Relaxed structures from a DFT study of the reaction O-H* + Nb(NtBu)(NEt2)3 → O-Nb(NtBu)(NEt2)2* + HNEt2 (first ligand exchange) on α-cristobalite SiO2(101) with 4.9 single silanols per nm²

They can include metastable forms, forms that only their symmetry keeps from distorting, and reference structures, such as a clean host or a free molecule. Many lattices were held, and may come from another functional. Learned potentials proposed many of the starting structures, and made any amorphous part.

A slab (16 H, 64 O and 32 Si atoms), relaxed in r2SCAN+rVV10 with the first 40 atoms held:
112
Lattice="12.8567 0 0 -2.0524 12.6918 0 0 0 30" pbc="T T F"
H 7.08 2.814 6
H 3.353 5.987 6
H -0.375 9.16 6
H 8.755 12.333 6
H 1.73 0.184 6.474
H 10.859 3.357 6.474
H 7.132 6.53 6.474
H 3.405 9.703 6.474
O 5.86 1.102 7.332
O 2.133 4.275 7.332
O 11.262 7.448 7.332
O 7.535 10.621 7.332
Si 6.589 2.542 7.355
Si 2.862 5.715 7.355
Si -0.866 8.888 7.355
Si 8.264 12.061 7.355
Si 2.254 0.294 7.843
O 9.266 0.518 7.774
Si 11.383 3.467 7.843
O 5.539 3.691 7.774
Si 7.656 6.64 7.843
O 1.812 6.864 7.774
Si 3.929 9.813 7.843
O 10.942 10.037 7.774
O 0 2.816 7.898
O 9.129 5.989 7.898
O 5.402 9.162 7.898
O 1.675 12.335 7.898
Si 5.232 0.017 8.345
O 2.383 1.84 8.29
Si 1.505 3.19 8.345
O 11.512 5.013 8.29
Si 10.634 6.363 8.345
O 7.785 8.186 8.29
Si 6.907 9.536 8.345
O 4.058 11.358 8.29
O 7.806 2.577 8.414
O 4.078 5.75 8.414
O 0.351 8.923 8.414
O 9.48 12.096 8.414
Si 10.778 11.239 8.846
Si 9.108 1.72 8.851
O 10.409 2.676 8.866
Si 5.377 4.893 8.857
O 6.681 5.847 8.866
Si 1.647 8.066 8.852
O 2.955 9.017 8.869
O -0.771 12.189 8.868
O 5.275 0.621 9.843
O 1.549 3.84 9.819
O 10.645 7.007 9.825
O 6.941 10.156 9.834
O 8.936 1.138 10.349
O 10.546 10.666 10.335
O 5.18 4.332 10.362
O 1.412 7.509 10.351
O 0.134 2.123 11.2
Si 4.64 0.362 11.299
Si 0.89 3.555 11.258
O 9.21 5.341 11.254
Si 9.998 6.756 11.28
O 5.483 8.501 11.274
Si 6.296 9.903 11.287
O 1.795 11.64 11.287
O 3.618 1.567 11.632
O -0.153 4.734 11.609
O 8.988 7.96 11.646
O 5.278 11.118 11.615
Si 11.081 10.85 11.848
Si 9.445 1.363 11.87
Si 5.669 4.515 11.898
Si 1.925 7.652 11.878
O 3.403 7.027 12.011
O -0.315 10.176 11.988
O 10.916 0.743 12.111
O 7.144 3.895 12.102
O 9.545 2.927 12.244
O -1.609 12.409 12.245
Si 12.469 1.098 12.35
O 5.77 6.072 12.324
O 2.043 9.202 12.346
O 5.798 0.361 12.432
O 2.052 3.568 12.383
Si 8.683 4.289 12.376
O 11.183 6.752 12.38
Si 4.923 7.444 12.374
O 7.449 9.911 12.418
Si 1.202 10.583 12.357
O 8.406 0.579 12.833
Si 3.369 2.706 12.757
O 4.636 3.705 12.846
Si -0.38 5.863 12.751
O 0.908 6.841 12.84
Si 8.797 9.089 12.8
O 10.05 10.108 12.838
Si 5.108 12.244 12.765
O -0.161 1.796 13.807
O 1.329 11.334 13.803
O 8.833 4.934 13.857
O 5.099 8.059 13.866
H 4.931 8.998 14.009
H 0.75 1.771 14.139
O 3.007 1.988 14.176
O -0.73 5.148 14.17
H 9.731 5.081 14.185
O 4.963 11.476 14.196
H 3.393 1.117 14.325
H -0.43 4.239 14.291
O 8.694 8.45 14.28
H 8.046 7.752 14.421
H 1.26 10.791 14.593
H 5.575 11.735 14.889

A slab (12 C, 44 H, 3 N, 1 Nb, 64 O and 32 Si atoms), relaxed in r2SCAN+rVV10 with the first 40 atoms held:
156
Lattice="12.8567 0 0 -2.0524 12.6918 0 0 0 30" pbc="T T F"
H 7.08 2.814 6
H 3.353 5.987 6
H -0.375 9.16 6
H 8.755 12.333 6
H 1.73 0.184 6.474
H 10.859 3.357 6.474
H 7.132 6.53 6.474
H 3.405 9.703 6.474
O 5.86 1.102 7.332
O 2.133 4.275 7.332
O 11.262 7.448 7.332
O 7.535 10.621 7.332
Si 6.589 2.542 7.355
Si 2.862 5.715 7.355
Si -0.866 8.888 7.355
Si 8.264 12.061 7.355
Si 2.254 0.295 7.843
O 9.267 0.518 7.774
Si 11.383 3.467 7.843
O 5.539 3.691 7.774
Si 7.656 6.64 7.843
O 1.812 6.864 7.774
Si 3.929 9.813 7.843
O 10.941 10.037 7.774
O 0 2.816 7.898
O 9.129 5.989 7.898
O 5.402 9.162 7.898
O 1.675 12.335 7.898
Si 5.232 0.017 8.345
O 2.383 1.84 8.29
Si 1.505 3.19 8.345
O 11.512 5.013 8.29
Si 10.634 6.363 8.345
O 7.785 8.186 8.29
Si 6.907 9.536 8.345
O 4.058 11.358 8.29
O 7.806 2.577 8.414
O 4.078 5.75 8.414
O 0.351 8.923 8.414
O 9.481 12.096 8.414
Si 10.777 11.238 8.85
Si 9.107 1.72 8.854
O 10.408 2.677 8.865
Si 5.379 4.893 8.854
O 6.682 5.848 8.865
Si 1.651 8.067 8.854
O 2.955 9.02 8.865
O -0.774 12.19 8.867
O 5.238 0.634 9.838
O 1.526 3.839 9.818
O 10.662 7 9.826
O 6.938 10.174 9.824
O 10.536 10.663 10.339
O 8.926 1.153 10.357
O 5.189 4.332 10.36
O 1.46 7.498 10.354
O 0.095 2.135 11.215
O 9.193 5.324 11.22
O 5.458 8.512 11.222
Si 4.59 0.399 11.3
Si 0.855 3.568 11.253
Si 9.979 6.741 11.258
Si 6.253 9.926 11.257
O 1.73 11.687 11.293
O 3.597 1.63 11.636
O -0.186 4.758 11.59
O 8.954 7.942 11.59
O 5.239 11.136 11.579
Si 9.396 1.358 11.895
Si 5.654 4.547 11.898
Si 1.913 7.708 11.896
Si 11.045 10.842 11.865
O -0.35 10.197 12.037
O 10.874 0.759 12.145
O 7.124 3.934 12.156
O 3.389 7.103 12.153
O 9.501 2.923 12.288
O 5.771 6.113 12.283
O 2.016 9.264 12.308
O -1.68 12.402 12.271
O 5.766 0.405 12.413
Si 12.429 1.11 12.366
O 2.012 3.603 12.378
Si 8.673 4.304 12.377
O 11.128 6.749 12.398
Si 4.934 7.491 12.374
O 7.408 9.927 12.391
Si 1.166 10.643 12.408
Si -0.401 5.884 12.736
Si 8.73 9.063 12.739
O 8.348 0.565 12.833
Si 3.337 2.759 12.771
O 0.863 6.887 12.819
O 10.001 10.059 12.83
Si 5.04 12.237 12.758
O 4.603 3.769 12.85
O -0.177 1.811 13.819
O 8.909 5.021 13.829
O 5.157 8.209 13.828
O 1.276 11.295 13.861
H 6.075 8.234 14.137
H 0.732 1.761 14.159
O 2.949 2.107 14.2
H 9.82 4.981 14.157
O -0.73 5.157 14.16
H 8.683 7.408 14.244
O 8.405 8.33 14.16
H 4.799 10.52 14.165
O 4.869 11.484 14.185
H -0.385 4.263 14.28
H 5.959 2.286 14.574
H 3.569 1.563 14.739
H 1.988 8.287 14.798
H 10.456 12.071 15.013
H 7.077 1.111 15.295
C 6.443 1.975 15.503
H -0.746 10.27 15.59
H 9.702 10.605 15.665
H 7.08 2.798 15.842
H 3.268 7.66 15.833
C 2.209 7.926 15.804
Nb 1.598 11.74 15.759
C 10.353 11.449 15.905
H 1.622 7.019 15.977
N 4.53 0.566 16.108
H 4.077 3.283 16.074
C -1.147 10.935 16.372
H 0.055 1.408 16.524
H 1.712 2.032 16.456
C 5.411 1.624 16.579
H 4.478 9.323 16.61
N 2.597 10.254 16.618
H 4.502 11.076 16.627
N -0.154 11.973 16.651
H 9.864 12.041 16.682
C 1.862 9.002 16.825
H 0.786 9.21 16.771
C 4.584 2.865 16.945
C 3.991 10.208 17.048
C 0.966 1.565 17.105
H -1.288 10.307 17.268
H 5.243 3.633 17.36
H 6.759 0.268 17.612
C 1.512 0.259 17.669
H 3.832 2.612 17.697
C 6.134 1.133 17.839
H 2.032 8.635 17.847
H 0.74 2.263 17.918
H 6.774 1.925 18.24
H 2.391 0.48 18.284
H -1.282 12.488 18.337
H 5.409 0.849 18.606
C 4.163 10.188 18.563
H 5.226 10.208 18.821
H 3.734 9.29 19.014
H 3.683 11.06 19.013

A slab (12 C, 44 H, 3 N, 1 Nb, 64 O and 32 Si atoms), relaxed in r2SCAN+rVV10 with the first 40 atoms held:
156
Lattice="12.8567 0 0 -2.0524 12.6918 0 0 0 30" pbc="T T F"
H 7.08 2.814 6
H 3.353 5.987 6
H -0.375 9.16 6
H 8.755 12.333 6
H 1.73 0.184 6.474
H 10.859 3.357 6.474
H 7.132 6.53 6.474
H 3.405 9.703 6.474
O 5.86 1.102 7.332
O 2.133 4.275 7.332
O 11.262 7.448 7.332
O 7.535 10.621 7.332
Si 6.589 2.542 7.355
Si 2.862 5.715 7.355
Si -0.866 8.888 7.355
Si 8.264 12.061 7.355
Si 2.254 0.295 7.843
O 9.267 0.518 7.774
Si 11.383 3.467 7.843
O 5.539 3.691 7.774
Si 7.656 6.64 7.843
O 1.812 6.864 7.774
Si 3.929 9.813 7.843
O 10.941 10.037 7.774
O 0 2.816 7.898
O 9.129 5.989 7.898
O 5.402 9.162 7.898
O 1.675 12.335 7.898
Si 5.232 0.017 8.345
O 2.383 1.84 8.29
Si 1.505 3.19 8.345
O 11.512 5.013 8.29
Si 10.634 6.363 8.345
O 7.785 8.186 8.29
Si 6.907 9.536 8.345
O 4.058 11.358 8.29
O 7.806 2.577 8.414
O 4.078 5.75 8.414
O 0.351 8.923 8.414
O 9.481 12.096 8.414
Si 10.777 11.237 8.85
Si 9.108 1.72 8.855
O 10.408 2.677 8.865
Si 5.378 4.893 8.855
O 6.682 5.847 8.866
Si 1.651 8.067 8.852
O 2.956 9.019 8.866
O -0.775 12.19 8.867
O 5.24 0.651 9.833
O 1.52 3.839 9.817
O 10.665 7.001 9.825
O 6.939 10.169 9.826
O 1.454 7.493 10.35
O 10.538 10.655 10.337
O 8.936 1.153 10.36
O 5.188 4.334 10.361
O 0.097 2.135 11.23
O 9.197 5.323 11.217
O 5.472 8.503 11.235
O 1.745 11.672 11.235
Si 4.592 0.392 11.292
Si 0.855 3.568 11.255
Si 9.982 6.74 11.256
Si 6.262 9.92 11.263
O -0.188 4.756 11.595
O 8.957 7.941 11.59
O 5.247 11.128 11.589
O 3.587 1.607 11.659
Si 9.401 1.359 11.9
Si 5.655 4.539 11.9
Si 1.917 7.701 11.888
Si 11.052 10.835 11.86
O -0.338 10.196 12.028
O 7.128 3.93 12.15
O 3.391 7.09 12.135
O 10.877 0.76 12.165
O 9.506 2.925 12.29
O 5.77 6.103 12.297
O 2.027 9.257 12.296
O -1.675 12.395 12.26
O 5.765 0.39 12.406
Si 12.437 1.102 12.378
O 2.02 3.61 12.369
Si 8.676 4.304 12.374
O 11.131 6.751 12.398
Si 4.932 7.481 12.378
O 7.42 9.926 12.396
Si 1.186 10.643 12.366
Si -0.4 5.886 12.737
Si 8.739 9.058 12.743
O 8.347 0.571 12.834
Si 3.334 2.754 12.779
O 0.868 6.885 12.816
O 10.014 10.052 12.834
Si 5.045 12.234 12.761
O 4.61 3.752 12.85
O -0.149 1.777 13.84
O 8.906 5.027 13.824
O 5.122 8.197 13.837
O 1.332 11.336 13.795
H 0.777 1.761 14.138
O 2.921 2.135 14.214
H 9.815 4.983 14.159
O -0.731 5.167 14.164
H 8.679 7.391 14.232
H 6.032 8.221 14.168
O 8.423 8.321 14.164
H 4.788 10.527 14.171
O 4.886 11.488 14.195
H -0.366 4.283 14.3
H 5.898 2.349 14.665
H 3.527 1.593 14.782
H 1.334 8.314 14.912
H 10.809 11.764 15.008
H -0.896 10.459 15.205
H 6.974 1.099 15.322
C 6.368 1.97 15.576
Nb 1.435 11.803 15.702
C -1.414 11.262 15.755
H 2.618 7.616 15.9
C 1.582 7.963 15.916
H 7.031 2.752 15.962
N 4.406 0.599 16.099
H 0.942 7.104 16.14
H 4.018 3.291 16.188
N -0.414 12.212 16.246
H 9.872 9.921 16.366
H 1.627 1.591 16.526
H 0.044 0.824 16.633
C 5.321 1.597 16.63
H 4.017 9.19 16.55
H 4.168 10.935 16.608
N 2.207 10.254 16.675
C 10.556 10.64 16.826
C 1.102 0.709 16.908
C 1.371 9.081 16.93
H 0.319 9.393 16.905
C 4.521 2.839 17.045
C 3.615 10.093 17.034
H 9.953 11.401 17.326
H 5.19 3.586 17.483
H 6.623 0.151 17.596
H 11.149 10.125 17.587
H 3.766 2.571 17.79
C 6.021 1.021 17.865
H 1.54 8.713 17.952
H 6.681 1.77 18.312
C 1.255 0.66 18.422
C 3.862 10.024 18.537
H 5.283 0.717 18.613
H 2.313 0.562 18.684
H 4.936 9.973 18.739
H 0.871 1.576 18.88
H -1.33 12.5 18.851
H 3.402 9.142 18.988
H 3.461 10.912 19.031

A slab (12 C, 44 H, 3 N, 1 Nb, 64 O and 32 Si atoms), relaxed in r2SCAN+rVV10 with the first 40 atoms held:
156
Lattice="12.8567 0 0 -2.0524 12.6918 0 0 0 30" pbc="T T F"
H 7.08 2.814 6
H 3.353 5.987 6
H -0.375 9.16 6
H 8.755 12.333 6
H 1.73 0.184 6.474
H 10.859 3.357 6.474
H 7.132 6.53 6.474
H 3.405 9.703 6.474
O 5.86 1.102 7.332
O 2.133 4.275 7.332
O 11.262 7.448 7.332
O 7.535 10.621 7.332
Si 6.589 2.542 7.355
Si 2.862 5.715 7.355
Si -0.866 8.888 7.355
Si 8.264 12.061 7.355
Si 2.254 0.295 7.843
O 9.267 0.518 7.774
Si 11.383 3.467 7.843
O 5.539 3.691 7.774
Si 7.656 6.64 7.843
O 1.812 6.864 7.774
Si 3.929 9.813 7.843
O 10.941 10.037 7.774
O 0 2.816 7.898
O 9.129 5.989 7.898
O 5.402 9.162 7.898
O 1.675 12.335 7.898
Si 5.232 0.017 8.345
O 2.383 1.84 8.29
Si 1.505 3.19 8.345
O 11.512 5.013 8.29
Si 10.634 6.363 8.345
O 7.785 8.186 8.29
Si 6.907 9.536 8.345
O 4.058 11.358 8.29
O 7.806 2.577 8.414
O 4.078 5.75 8.414
O 0.351 8.923 8.414
O 9.481 12.096 8.414
Si 10.778 11.238 8.85
Si 9.108 1.72 8.855
O 10.408 2.678 8.865
Si 5.378 4.893 8.855
O 6.682 5.847 8.866
Si 1.651 8.066 8.854
O 2.955 9.019 8.865
O -0.775 12.192 8.867
O 5.231 0.645 9.834
O 1.521 3.843 9.816
O 10.659 7 9.826
O 6.939 10.174 9.823
O 10.554 10.657 10.339
O 8.935 1.153 10.359
O 5.186 4.336 10.362
O 1.457 7.496 10.354
O 0.084 2.152 11.224
O 9.19 5.325 11.224
O 5.454 8.512 11.22
Si 4.579 0.411 11.294
Si 0.847 3.582 11.251
Si 9.973 6.745 11.257
Si 6.248 9.927 11.253
O 1.719 11.699 11.28
O 3.588 1.641 11.641
O -0.19 4.778 11.584
O 8.944 7.945 11.585
O 5.229 11.135 11.569
Si 9.395 1.358 11.901
Si 5.647 4.551 11.901
Si 1.911 7.715 11.894
Si 11.05 10.847 11.868
O -0.344 10.212 12.075
O 10.874 0.771 12.17
O 7.117 3.94 12.161
O 3.384 7.102 12.152
O 9.488 2.924 12.294
O 5.766 6.117 12.288
O 2.024 9.272 12.29
O -1.682 12.411 12.258
O 5.761 0.414 12.4
Si 12.432 1.119 12.376
O 2.006 3.623 12.373
Si 8.667 4.308 12.382
O 11.121 6.762 12.399
Si 4.927 7.494 12.373
O 7.4 9.931 12.391
Si 1.182 10.656 12.41
Si -0.406 5.9 12.735
Si 8.724 9.068 12.734
Si 5.029 12.237 12.745
O 8.346 0.554 12.827
Si 3.324 2.772 12.775
O 0.857 6.903 12.823
O 9.995 10.062 12.82
O 4.596 3.775 12.856
O -0.146 1.804 13.833
O 8.905 5.026 13.832
O 5.143 8.217 13.826
O 1.35 11.307 13.857
H 0.779 1.778 14.133
H 6.059 8.233 14.144
H 4.802 10.512 14.143
O 2.919 2.128 14.202
H 9.817 4.988 14.157
O -0.738 5.168 14.156
H 8.682 7.413 14.24
O 8.402 8.335 14.156
O 4.834 11.478 14.168
H -0.374 4.283 14.285
H 6.133 2.247 14.399
H 3.56 1.622 14.765
H 1.497 8.543 14.917
H 10.587 11.96 14.878
H 7.221 1.112 15.224
C 6.598 1.999 15.355
H 3.017 7.894 15.533
H 7.245 2.834 15.644
H 9.907 10.5 15.614
H -0.542 10.292 15.691
Nb 1.706 11.845 15.727
H 4.296 3.435 15.814
C 1.983 8.128 15.803
C 10.487 11.404 15.812
N 4.625 0.698 16.008
H 1.474 7.194 16.06
C 5.542 1.748 16.435
C -1.003 11.028 16.37
H 4.575 11.139 16.549
H 9.921 12.02 16.515
N -0.075 12.154 16.513
H 4.499 9.388 16.63
H 0.575 1.018 16.707
C 4.767 3.042 16.716
N 2.645 10.369 16.675
C 1.92 9.123 16.957
C 4.059 10.312 17.04
H 5.453 3.803 17.1
C 1.454 0.618 17.233
H 2.222 1.393 17.198
H 0.873 9.354 17.185
H -1.131 10.512 17.333
H 3.992 2.869 17.468
H 6.826 0.401 17.557
C 6.23 1.3 17.729
H 2.322 8.669 17.871
H 6.894 2.088 18.096
H 5.485 1.083 18.5
C 4.305 10.371 18.544
C 1.09 0.311 18.68
H -1.778 12.278 18.749
H 5.379 10.365 18.751
H 3.879 11.286 18.963
H 3.864 9.52 19.068
H 0.765 1.222 19.19
H -0.098 12.596 19.213

A slab (12 C, 44 H, 3 N, 1 Nb, 64 O and 32 Si atoms), relaxed in r2SCAN+rVV10 with the first 40 atoms held:
156
Lattice="12.8567 0 0 -2.0524 12.6918 0 0 0 30" pbc="T T F"
H 7.08 2.814 6
H 3.353 5.987 6
H -0.375 9.16 6
H 8.755 12.333 6
H 1.73 0.184 6.474
H 10.859 3.357 6.474
H 7.132 6.53 6.474
H 3.405 9.703 6.474
O 5.86 1.102 7.332
O 2.133 4.275 7.332
O 11.262 7.448 7.332
O 7.535 10.621 7.332
Si 6.589 2.542 7.355
Si 2.862 5.715 7.355
Si -0.866 8.888 7.355
Si 8.264 12.061 7.355
Si 2.254 0.294 7.843
O 9.266 0.518 7.774
Si 11.383 3.467 7.843
O 5.539 3.691 7.774
Si 7.656 6.64 7.843
O 1.812 6.864 7.774
Si 3.929 9.813 7.843
O 10.942 10.037 7.774
O 0 2.816 7.898
O 9.129 5.989 7.898
O 5.402 9.162 7.898
O 1.675 12.335 7.898
Si 5.232 0.017 8.345
O 2.383 1.84 8.29
Si 1.505 3.19 8.345
O 11.512 5.013 8.29
Si 10.634 6.363 8.345
O 7.785 8.186 8.29
Si 6.907 9.536 8.345
O 4.058 11.358 8.29
O 7.806 2.577 8.414
O 4.078 5.75 8.414
O 0.351 8.923 8.414
O 9.48 12.096 8.414
Si 9.107 1.721 8.852
O 10.409 2.677 8.865
Si 5.378 4.889 8.853
O 6.679 5.847 8.867
Si 1.652 8.07 8.86
O 2.959 9.017 8.866
Si 10.776 11.238 8.851
O -0.774 12.19 8.868
O 5.276 0.648 9.824
O 1.532 3.832 9.825
O 10.657 7.001 9.826
O 6.918 10.158 9.833
O 5.181 4.285 10.339
O 10.534 10.67 10.344
O 8.928 1.16 10.355
O 1.454 7.553 10.382
O 0.068 2.152 11.218
O 9.152 5.354 11.219
O 1.756 11.66 11.214
Si 4.595 0.385 11.258
Si 0.854 3.57 11.259
Si 9.964 6.757 11.256
O 5.447 8.542 11.304
Si 6.246 9.955 11.283
O 3.558 1.595 11.548
O -0.165 4.779 11.594
O 8.958 7.973 11.59
O 5.258 11.192 11.583
Si 9.39 1.387 11.891
Si 5.63 4.506 11.88
Si 1.897 7.744 11.932
Si 11.041 10.862 11.869
O -0.344 10.234 12.033
O 10.857 0.771 12.158
O 7.108 3.918 12.157
O 5.726 6.078 12.22
O 3.364 7.122 12.18
O 9.51 2.957 12.265
O -1.687 12.424 12.267
O 5.736 0.425 12.401
Si 12.411 1.124 12.371
O 2.003 3.567 12.399
Si 8.652 4.319 12.37
O 11.113 6.746 12.397
Si 4.921 7.465 12.402
O 1.995 9.291 12.405
O 7.419 9.965 12.4
Si 1.171 10.69 12.384
Si 3.327 2.686 12.721
Si -0.41 5.896 12.742
Si 8.731 9.089 12.745
O 8.33 0.629 12.836
O 4.579 3.709 12.824
O 0.841 6.914 12.842
O 10.011 10.076 12.843
Si 5.032 12.284 12.767
O -0.19 1.826 13.825
O 8.883 5.029 13.826
O 1.273 11.537 13.758
O 5.156 8.042 13.904
H 3.22 0.937 14.097
H 0.727 1.786 14.139
O 3.016 1.89 14.112
H 6.076 8.242 14.133
H 9.793 4.989 14.155
O -0.739 5.158 14.16
H 8.675 7.425 14.241
O 8.394 8.346 14.159
O 4.853 11.525 14.166
H -0.419 4.253 14.262
H 5.935 2.36 14.62
H 1.685 11.189 14.628
H 0.416 9.13 14.866
H 7.625 2.214 15.131
H 2.934 8.98 15.279
C 6.641 2.595 15.419
H 6.706 3.684 15.511
H 0.967 7.621 15.595
C 0.864 8.695 15.764
H 5.116 9.099 16.001
Nb 4.167 11.562 15.99
C 2.233 9.296 16.066
N 2.265 10.776 16.118
H 4.081 2.32 16.357
H 6.787 9.324 16.463
N 6.09 0.53 16.556
H 0.167 8.839 16.593
H 0.236 11.083 16.612
C 6.187 1.961 16.737
H 1.304 12.462 16.847
C 5.759 9.368 16.854
H 2.605 8.866 17.008
C 1.231 11.378 16.973
C 4.814 2.504 17.145
H 7.699 12.234 17.087
H 4.873 3.584 17.316
N 5.419 10.732 17.263
H 5.71 7.318 17.525
H 8.185 1.824 17.574
H 8.189 10.641 17.679
C 7.213 2.249 17.838
C 5.569 8.319 17.942
C 7.662 11.56 17.948
H 7.331 3.329 17.966
H 4.474 2.024 18.067
C 6.214 11.292 18.346
H 4.563 8.378 18.367
C 1.375 11.024 18.446
H 1.263 9.95 18.619
H 5.736 12.226 18.648
H 6.889 1.82 18.79
H 6.29 8.444 18.753
H 2.36 11.327 18.815
H 8.205 12.024 18.776
H 0.613 11.537 19.039
H 6.186 10.623 19.218

A slab (12 C, 44 H, 3 N, 1 Nb, 64 O and 32 Si atoms), relaxed in r2SCAN+rVV10 with the first 40 atoms held:
156
Lattice="12.8567 0 0 -2.0524 12.6918 0 0 0 30" pbc="T T F"
H 7.08 2.814 6
H 3.353 5.987 6
H -0.375 9.16 6
H 8.755 12.333 6
H 1.73 0.184 6.474
H 10.859 3.357 6.474
H 7.132 6.53 6.474
H 3.405 9.703 6.474
O 5.86 1.102 7.332
O 2.133 4.275 7.332
O 11.262 7.448 7.332
O 7.535 10.621 7.332
Si 6.589 2.542 7.355
Si 2.862 5.715 7.355
Si -0.866 8.888 7.355
Si 8.264 12.061 7.355
Si 2.254 0.294 7.843
O 9.266 0.518 7.774
Si 11.383 3.467 7.843
O 5.539 3.691 7.774
Si 7.656 6.64 7.843
O 1.812 6.864 7.774
Si 3.929 9.813 7.843
O 10.942 10.037 7.774
O 0 2.816 7.898
O 9.129 5.989 7.898
O 5.402 9.162 7.898
O 1.675 12.335 7.898
Si 5.232 0.017 8.345
O 2.383 1.84 8.29
Si 1.505 3.19 8.345
O 11.512 5.013 8.29
Si 10.634 6.363 8.345
O 7.785 8.186 8.29
Si 6.907 9.536 8.345
O 4.058 11.358 8.29
O 7.806 2.577 8.414
O 4.078 5.75 8.414
O 0.351 8.923 8.414
O 9.48 12.096 8.414
Si 10.779 11.24 8.848
Si 9.106 1.718 8.856
O 10.408 2.676 8.866
Si 5.377 4.893 8.854
O 6.681 5.847 8.868
Si 1.65 8.068 8.853
O 2.956 9.018 8.867
O -0.773 12.193 8.867
O 5.268 0.654 9.824
O 1.536 3.835 9.822
O 10.641 6.986 9.835
O 6.945 10.157 9.831
O 10.562 10.667 10.341
O 8.925 1.14 10.355
O 5.172 4.327 10.355
O 1.431 7.525 10.36
O 0.063 2.162 11.209
O 1.767 11.67 11.23
Si 4.61 0.393 11.269
Si 0.852 3.577 11.254
O 9.181 5.351 11.296
Si 9.981 6.761 11.289
O 5.465 8.523 11.275
Si 6.281 9.926 11.279
O 3.581 1.597 11.594
O -0.162 4.785 11.592
O 8.981 7.984 11.622
O 5.272 11.149 11.582
Si 9.395 1.353 11.893
Si 5.641 4.519 11.894
Si 1.923 7.701 11.892
Si 11.077 10.876 11.861
O -0.312 10.233 12.043
O 10.871 0.747 12.147
O 7.107 3.889 12.124
O 3.393 7.069 12.078
O -1.643 12.442 12.238
O 9.501 2.921 12.264
O 5.757 6.078 12.302
O 2.045 9.255 12.344
O 5.769 0.412 12.395
Si 12.422 1.122 12.357
O 2.002 3.572 12.393
Si 8.646 4.285 12.401
O 11.155 6.765 12.404
Si 4.932 7.461 12.382
O 7.433 9.929 12.413
Si 1.216 10.648 12.364
Si 3.329 2.715 12.737
O 8.351 0.569 12.849
O 4.584 3.73 12.834
Si -0.384 5.897 12.752
O 0.885 6.899 12.842
Si 8.784 9.107 12.781
O 10.039 10.123 12.84
Si 5.041 12.237 12.764
O -0.185 1.814 13.818
O 1.395 11.433 13.778
O 8.781 4.912 13.894
O 5.185 8.057 13.875
H 5.005 8.994 14.025
H 0.736 1.789 14.122
O 2.981 1.976 14.15
H -0.437 4.227 14.236
H 9.672 5.129 14.196
O -0.682 5.159 14.172
O 4.822 11.465 14.154
H 3.394 1.113 14.299
O 8.668 8.436 14.25
H 7.944 7.814 14.38
H 6.145 2.184 14.555
H 1.711 10.93 14.557
H 0.631 8.915 14.668
H 2.733 7.658 15.171
C 6.047 2.596 15.563
H 5.065 3.068 15.635
H 6.807 3.373 15.684
C 0.468 9.114 15.729
H -0.035 10.079 15.84
H 7.738 10.055 15.9
Nb 3.993 11.358 15.946
H -0.204 8.336 16.103
N 2.667 10.174 16.129
C 2.501 7.752 16.235
H 6.501 12.226 16.157
N 5.259 0.405 16.487
H 7.24 1.09 16.501
H 1.861 6.913 16.523
C 1.787 9.079 16.512
H 8.727 11.385 16.514
H 3.22 0.01 16.584
C 6.226 1.502 16.606
H 3.635 1.713 16.739
C 7.887 10.726 16.749
H 3.439 7.69 16.791
C 3.939 0.7 17.037
C 6.64 11.556 17.02
N 5.416 10.762 17.182
H 6.19 1.925 17.621
H 8.171 10.125 17.617
H 6.798 12.211 17.889
C 1.474 9.219 18.007
H 6.267 9.058 18.065
H 4.52 9.19 18.17
C 5.445 9.766 18.241
H 0.938 10.153 18.195
H 0.848 8.388 18.344
C 3.88 0.566 18.555
H 2.392 9.226 18.599
H 2.871 0.781 18.918
H 2.095 12.241 18.855
H 4.566 1.259 19.049
C 5.571 10.366 19.636
H 6.518 10.895 19.766
H 4.757 11.074 19.822
H 5.526 9.579 20.393
